First-principles data

RuCl4 on CH3-covered, Al-terminated RuAl(100) (CH3 coverage 6.5 nm⁻²), in-plane cell area 1.07 nm² by rev-vdW-DF2 (remark: the layer rearranges into a higher form than its reference, and a lower one may exist) -> smallest bond length between Ru of the adsorbate and Al of the surface 2.51 Å, smallest bond length between Cl of the adsorbate and Al of the surface 2.22 Å, largest Ru-Cl bond length inside the adsorbate 2.40 Å